According to PBE, CoCu (No. 166) has a unit-cell edge length a of 2.496 Å, a c-axis length of 12.72 Å, a density ρ of 8.889 g/cm^3 and a mean nearest-neighbor separation of 2.496 Å.

According to HSE06@PBE, ordered W0.5Mo0.5Te2 (No. 187) (-1.5% biaxial strain in the (0001) plane) has a computed energy band gap of 1.06 eV.

At the LDA level, IrCu6Al (No. 166) (-3% biaxial strain in the (0001) plane, other dimensions held) shows a computed energy band gap of 0.00 eV.

According to PBEsol, TiVO4 (No. 109) has a V/N of 10.0 A^3/atom.

According to PBEsol, CsPbF3 (Pm-3m) (on the lattice of CsCaF3) has a mean nearest-neighbor separation of 2.434 Å and a mean Pb-site bond distance (CN = 6) of 2.248 Å.

According to r2SCAN, Zr2TaNb2N5 (No. 44) (+3% uniaxial strain along [100], other dimensions held) (remark: doubtful) has a strain energy per atom of 14.04 meV/atom.

According to optB88-vdW, AlB7N8 (No. 187) (at 3 GPa) has an effective mass of electrons of 0.54 m_0.

According to PBEsol, Cd3Y2Pb3 (No. 187) has a DOS near EF (about ±0.2 eV) of 0.467 states/eV per atom.